DFT results

LuAgTe2 (R-3m) by HSE06 -> computed direct band gap 2.53 eV